Ga2GeTe (Pmc2_1, orthorhombic) was studied in r2SCAN+rVV10, without spin-orbit coupling, at 300 K, where its electron density-of-states effective mass equals 0.42 mₑ and its hole density-of-states effective mass equals 0.78 mₑ.

Within r2SCAN+rVV10, without spin-orbit coupling, at 300 K, Hf4GeSe9 (R-3m) is found to have an electron density-of-states effective mass of 0.31 mₑ and a hole density-of-states effective mass of 1.64 mₑ.